## monoclinic CaMnB₂O₅ (space group P2₁/c, No. 14), V_{O}[0] center, O-rich limit
r2SCAN+U results
ΔEf: 6.1 eV

## rhombohedral Sc₂AsS (space group R3̄m, No. 166)
r2SCAN+rVV10 results
elongation of the Wulff shape: 1
particle flatness (Wulff model): 1
Wulff area fraction of the main facet family: 100 %
⟨γ⟩_Wulff: 0.84 J/m²
energy of formation of a 5 nm nanocrystal: -1.754 eV per atom
equilibrium crystal shape (ECS) sphericity Ψ: 0.81

## Ba2TiO4 (space group I4/mmm), (001) surface
DFT-r2SCAN results
surface energy σ: 0.4 J/m²

## trigonal Hf₃₆O (space group P3m1, No. 156), NM calculation
DFT-r2SCAN results
mass per unit volume: 13.15 g/cm3
atomisation energy per atom: 6.40 eV per atom
Fermi-level density of states: 0.615 per eV per atom

## hexagonal CsZnP (space group P6₃/mmc, No. 194), V_{Zn}[0] center, Zn-rich limit
DFT-r2SCAN results
ΔEf: 2.7 eV

## CaMnSnO4 (space group Imma)
r2SCAN+U results
elastic shear modulus: 35 GPa
modulus of elasticity: 97 GPa

## wurtzite InP (space group P6₃mc, No. 186), Ge_{P} center
r2SCAN, against HSE06's band edges results
acceptor level above the VBM: 0.18 eV
deepest defect level measured from the nearest band edge: 0.18 eV

## hexagonal Sr₅Bi₃ (space group P6₃/mcm, No. 193)
r2SCAN+rVV10 results
mass per unit volume: 5.83 g/cm3
energy above the convex hull of competing phases: -42 meV/atom
atomisation energy per atom: 3.26 eV per atom
Fermi-level density of states: 0.05 per eV per atom
experiment: density = 5.77 g/cm³ (Mn5Si3 type, X-ray diffraction)

## LaLuO3 (space group Pnma)
an estimate of Ce³⁺'s light (r2SCAN+U ΔSCF and a learned potential's force constants) results
estimated ΔE_Stokes(Ce³⁺): 0.31 eV
estimated spectral width of each of the two luminescence bands of trivalent cerium at 300 K: 217 meV

## orthorhombic BaCa₂RuO₅ (space group Immm, No. 71)
DFT-r2SCAN results
compression modulus: 132 GPa

## tetragonal Ca₃SnTe₄ (space group P4/mmm, No. 123)
r2SCANh results
V/N: 33 Å³/atom

## triclinic Au₃Ga(NO₂)₄(NO₃)₁₆ (space group P1̄, No. 2)
HSE06+D3 results
calculated E_gap with SO coupling: 3.52 eV
mass per unit volume: 2.92 g/cm3
energy above the convex hull of competing phases: 5 meV/atom